amorphous InGaZnO4 (cooled at 270 K/ps), Ga atom (bonded to 4 O; 3.00 Å from the defect) at an O vacancy (charge +2; the missing O was bonded to 1 Ga and 2 Zn; nearest metals Ga at 2.0 Å, Ga at 3.0 Å, Zn at 3.0 Å, Zn at 3.0 Å and Ga at 3.1 Å) / r²SCAN (remark: such values missed their lab check; a learned potential made the glass; includes a lasting rearrangement of the glass) / C_Q (e²qQ/h) of ⁷¹Ga 16.6 MHz / quadrupolar asymmetry 0.25
Ga2O3 (amorphous), Ga atom (bonded to 5 O; 1.92 Å from the defect) at an O vacancy (charge +2; the missing O was bonded to 3 Ga; nearest metals Ga at 1.9 Å, Ga at 2.1 Å, Ga at 2.3 Å, Ga at 3.0 Å and Ga at 3.1 Å) / HSE06 on r²SCAN geometries (remark: such values missed their lab check; a learned potential made the glass; includes a lasting rearrangement of the glass) / C_Q (e²qQ/h) of ⁷¹Ga 17.9 MHz